Computed values

Q: What does r2SCAN+rVV10 give for CuAlBr2Cl2 (C2)?
A: The hole effective mass mh* at 4° from [100] is 4.3 m_0 and the mh* (4° from c*) is 20 m_0.

Task: estimate the r2SCAN+rVV10 result for C₄H₂O₃ (P2₁2₁2₁).
Answer: mh* (∥ c) 1.9 m_0, effective hole mass parallel to a 10 m_0 and mh* (∥ b) 15 m_0